DFT results

DFT (r2SCAN) gives Os3Hf on amorphous ZrO2 (remark: a learned potential made the glass; this method failed a lab check: effective work function on HfO₂) an eWF of 4.16 eV.